Computed values

Formula  System  Method  Proportion of Nb 4d character in the vertically ionised molecular orbital [%]  Proportion of Si 3p character in the vertically ionised molecular orbital [%]  Proportion of C 2p character in the vertically ionised molecular orbital [%]  Proportion of F 2p character in the vertically ionised molecular orbital [%]  Proportion of Nb 5s character in the vertically ionised molecular orbital [%]  Proportion of H 1s character in the vertically ionised molecular orbital [%]
gaseous Nb(SiMe3)F4  name: tetrafluoro(trimethylsilyl)niobium  ωB97M-V//ωB97X-D3(BJ)  34  28  11  7  6  6